First-principles data

When the (100) surface of V2AgO6 [P-1] (10.4 Å film) is calculated with DFT-HSE06 (remark: doubtful), the ionisation energy is 7.72 eV.